Calculated properties

bare Ta(110) slab, surface Ta atom (bonded to H and 10 Ta, and to C of the adsorbate; 0.1 Å above the adsorbate-free surface's top heavy atom; one of 2 alike) beside reacted ZnEt2 (split into C2H5Zn (on Ta) and C2H5 (on Ta)), 0.81 nm⁻² coverage
functional: r²SCAN on r²SCAN+rVV10 geometries
remark: other products may be lower
atoms-in-molecules (AIM) charge on Ta in the ground state: 0.10 e
Bader atomic charge q(Ta) in the core-hole final state, hole charge counted: -0.60 e

clean monoclinic HfO₂(1̄11) slab, C atom (in C3H7O; bonded to H, O and 2 C) of the adsorbed product of the step Ti(OiPr)4 → Ti(OiPr)3* + OiPr*, 0.76 nm⁻² coverage
functional: HSE06 ΔSCF on r²SCAN+rVV10 geometries
remark: not checked against measurements; the product may have lower forms
core-level C 1s binding-energy shift (relative to C bonded to H, O and 2 C in gaseous Ti(OiPr)4): -0.60 eV

gas-phase ligand transfer Sb(N(CH₃)₂)3 + Si₂H₆ -> SbH(N(CH₃)₂)2 + CH₃N(CH₃)SiH₂SiH₃
functional: ωB97X-D3(BJ)
reacting Sb-N bond length in reactant 1: 2.01 Å
MBO of the reacting Sb–N bond in reactant 1: 0.89
net charge on the Sb atom in reactant 1 by Hirshfeld partitioning: 0.45 e
Si–H bond length (reacting bond, second reactant): 1.49 Å
Si–H Mayer bond order in the second reactant (reacting bond): 0.95
Si Hirshfeld charge (reaction site, second reactant): 0.2 e

hexagonal TaN [No. 187], Sb impurity, rich limits from the elemental reference phases or the onset of spontaneous vacancy formation, neglecting secondary compound phases
functional: r2SCAN meta-GGA
remark: this method missed its lab check
equilibrium activation energy for diffusion by the Ta vacancy mechanism, relative to its most stable site (Ta-rich limit): 6.94 eV
activation energy for Ta-vacancy-mediated diffusion at equilibrium under N-rich conditions, referenced to the most stable site: 4.28 eV

ferroelectric orthorhombic (Pca2_1) ZrO₂ with 1.56% uncompensated oxygen vacancies (per O site), epitaxially constrained to the polar phase's 0% biaxially strained (111) plane, in its own most stable orientation, Zr₃₂O₆₃ cell
functional: DFT (PBEsol)
remark: not checked against measurements
smallest pseudocubic lattice constant: 5.052 Å
length of the middle pseudocubic axis: 5.062 Å
longest edge of the pseudocubic cell: 5.252 Å

monoclinic ZrO₂, Au_{Zr} center, spin-polarized, total moment 0 μB at charge state +1 and 1 μB at charge state 0
functional: HSE06 hybrid DFT
remark: one charge is never the lowest (negative U); from an extrapolated curve; such values missed their lab check
reorganization energy in charge state +1, from the optimized geometry of charge state 0: 3.40 eV

luzonite Ga₃AlAs₄ [No. 215], Co_{Ga} center, chemically ordered alloy
functional: r²SCAN with HSE06 band edges
remark: not converged with the cell's size; less sure for a partly filled d or f shell; this method missed its lab check
(-/0) defect level above the top of the valence band: 0.11 eV
(-/0) defect level below the bottom of the conduction band: 1.56 eV

Ru(0001), with a quarter layer of O in hcp hollows (2×2), surface Ru atom (bonded to 9 Ru, and to C of the adsorbate; 1.2 Å below the adsorbate-free surface's top heavy atom) beside reacted Hf(MeCp)2Me(OMe) (split into C13H17HfO (on O) and CH3 (on Ru)), coverage 0.57 per nm²
functional: r²SCAN+rVV10
remark: other products may be lower
d_min(Ru–Ru): 2.58 Å
longest Ru-Ru bond distance: 2.71 Å
Ru–C bond length to the adsorbate: 2.13 Å

(2×1)-O on Mo(110), 0.5 ML, threefold hollow adsorption, band of the Mo-N stretch of NH2 bonded to Mo and N (mixed with the skeletal bend at NH bonded to two Mo and N; one mode per cell) at the reacting site after the step N2H4 → NHNH2* + H* (N2H4 dissociates at a bond to H), simulation cell of 1.1 nm²
functional: r²SCAN+rVV10
remark: not checked against measurements; the product may have lower forms
per-cell infrared absorption intensity for light polarized normal to the surface: 0.0 km/mol

α-cristobalite SiO2(101) with 4.9 F per nm², ligand transfer F* + B(CH3)3 → CH3* + BF(CH3)2, which hands CH3 to a top Si atom (originally bonded to 3 O and 1 F), 1.63 nm² cell
functional: r²SCAN+rVV10
equilibrium length of the newly formed C-Si bond in the optimized product structure: 1.83 Å

gaseous VO, name: vanadium monoxide
functional: B2GP-PLYP-D3(BJ)//ωB97X-D3(BJ)
remark: this method's mean absolute error is over its lab check's limit; spin-contaminated
adiabatic electron affinity (AEA): 0.96 eV

the gas-phase abstraction Rh(MeCp)(chd) + OH → Rh(cyclo[C(CH2)CHCHCHCH])(chd) + H2O, chd: 1,3-cyclohexadiene
functional: PBE0-D3(BJ) on a saddle from the learned potential OrbMol-v2
remark: not checked against measurements; DFT didn't confirm this saddle
relative electronic energy of the doublet TS (separated reactants = 0): -2.6 kJ/mol

cubic diamond (C), Co_{C} center, charge 0, spin 1/2, about C2v symmetry, nucleus: C with 4 C at 1.51 to 1.55 Å, 2.62 Å from the atom with the most spin, mean of 4 alike
functional: HSE06 hybrid DFT
A_iso(¹³C): 10.5 MHz
¹³C anisotropic hyperfine parameter b (A∥ = a + 2b): 1.61 MHz
atomic spin population (Voronoi partitioning): 0.012 electrons
PAW-sphere s spin population of the atom: 0.002 electrons
p-orbital spin population in the atom's PAW sphere: 0.006 electrons

zinc-blende SiGe [F-43m], interstitial vanadium (V, which isn't a vacancy), an ordered alloy, charge 0, spin 1/2, about C3v symmetry, nucleus: Si with 4 Ge at 2.38 to 2.42 Å and 1 V at 2.53 Å, 2.53 Å from the atom with the most spin
functional: HSE06 hybrid DFT
remark: the ground state is unsure; the isotropic part lacks core polarization
²⁹Si Fermi contact term: 41.1 MHz
anisotropic HF interaction constant b for ²⁹Si (defined by A∥ = a + 2b): 0.29 MHz

zinc-blende GaSb [F-43m], Y on Ga's site, neutral, Y relaxed off the site, like an interstitial beside a vacancy, 1e20 defects/cm³
functional: PBEsol (partly with r²SCAN force constants) + T-matrix and Boltzmann transport
remark: the same calculation in r2SCAN missed its lab check; from a small supercell, whose images affect the defect strongly; the host's gap nearly or wholly closes in this functional
lattice thermal conductivity at 300 K with defect scattering from the mass difference only: 29.0 W/mK
lattice thermal conductivity at 300 K with defect scattering from force-constant changes only: 9.31 W/mK

inward diffusion of O at the Si/Ti-terminated TiSi(210) surface, axes b < c < a, the most weakly bound atom of an adsorbed layer of 10.3 O atoms/nm² (10 per cell), with the others left on the surface, from its most stable site up to 2.15 Å deep to that 2.15 to 4.3 Å deep
functional: BEEF-vdW + harmonic transition-state theory on rescaled rev-vdW-DF2 geometries and vibrations
remark: not checked against measurements
rate constant at 200 °C expressed as log₁₀(k/s⁻¹): -17.9
rate constant at 300 °C expressed as log₁₀(k/s⁻¹): -12.5
rate constant at 400 °C expressed as log₁₀(k/s⁻¹): -8.7

HfZrO₄ [No. 7], La_{Zr} center, spin-polarized, total moment 1 μB at charge state 0 and 0 μB at charge state -1
functional: HSE06 hybrid DFT
remark: the same atoms are lower as another defect; the host also self-traps holes; from an extrapolated curve; such barriers missed their lab check, and real ones can be far lower
hole capture barrier Eb (classical, CCD, initial charge state q = -1): 0.03 eV
hole capture barrier from Marcus theory (initial charge state -1): 0.06 eV

GaSb (space group F-43m) doped with 5.5×10²⁰ cm⁻³ Sn occupying 3.12% of the Ga sublattice, neutral dopants in a periodic supercell, lattice constants fixed at the undoped r2SCAN+rVV10 values, without SOC
functional: LAK on r²SCAN geometries
remark: the same calculation in HSE06 missed its lab check; the sampled k-points may miss some valleys
EF − E_VBM: 1.184 eV
optical band gap widening: 0.459 eV
electron optical mass: 0.181 m_0
ωp (unscreened): 2.04 eV

first transition state in the aqueous cleavage of the Si-H bond of Si(SiH3)3-H (a cluster model of silicon) by F⁻, 1 further explicit water, etchant at 1 mol/L, associative path; at this point: Si-F forms
functional: B3LYP-D4/C-PCM
length of the Si–H bond to the leaving group: 1.488 Å
magnitude of the imaginary vibrational frequency: 88 cm^-1
length of the forming Si–F bond: 2.142 Å
entering group–reaction centre–leaving group angle: 82 deg

adsorbate-free AlN(101̄0), ordered monolayer of the alcohol C4H10O (R-OH → RO* + H*, R = butyl, H* on a surface anion), Γ = 3.24 molecules nm⁻², 1/cell
functional: rev-vdW-DF2
remark: not checked against measurements
energy change per molecule on reaction of the gas with the uncoated surface (negative if energy is released): -3.59 eV
areal reaction energy ΔE/A (uncoated surface and gas as reference, ΔE < 0 favorable): -11.6 eV/nm²

bare Ge(100) slab with p(2×2) dimer buckling, N atom (in C8H24N4Ta; bonded to 2 C and Ta; N-C 1.45 to 1.46 Å, N-Ta 1.96 Å; one of 2 alike) of the adsorbed product of the step Ta(NMe2)5 → Ta(NMe2)4* + NMe2*, 0.78 nm⁻² coverage
functional: HSE06 ΔSCF on r²SCAN+rVV10 geometries
remark: not checked against measurements; the product may have lower forms
core-level N 1s binding-energy shift relative to N bonded to 2 C and Ta in gaseous Ta(NMe2)5, a mean over 5 such atoms: 0.41 eV

interstitial H in amorphous In-Hf-O with an In/Hf atomic ratio of 5/1, number of atoms: 155, sample index: 4
functional: r2SCAN meta-GGA
remark: a learned potential made the glass; the activation energy is too high, to judge by measurements on In-Ga-Zn oxides
long-range migration barrier from the lowest-energy site, charge state +1: 1.28 eV

non-crystalline In–Ga–Zn oxide with [In]:[Ga]:[Zn] = 2:3:1, O atom (of a hydroxyl; neighbours Zn at 2.05 Å (which has 4 O), In at 2.16 Å (4 O); H at 0.968 Å; 0.97 Å from the defect) at interstitial H (charge -1; as a hydroxyl; nearest metals Zn at 2.4 Å, Zn at 2.5 Å, In at 2.6 Å, Ga at 2.9 Å and Ga at 3.3 Å)
functional: LAK ΔSCF on r²SCAN geometries
remark: a learned potential made the glass; metals trap two of the electrons, and in HSE06 such forms are almost never as stable as charge +1; includes a lasting rearrangement of the glass; without the cell's charged background, about 0.2 eV higher per unit of positive charge
O 1s binding energy relative to the average for oxygen in the defect-free film: 0.57 eV

gas-phase dissociative electron attachment e⁻ + MgPh2 → MgPh + Ph⁻
functional: ωB97M-V//ωB97X-D3(BJ)
remark: not checked against measurements
Eth (thermochemical, 0 K): 2.03 eV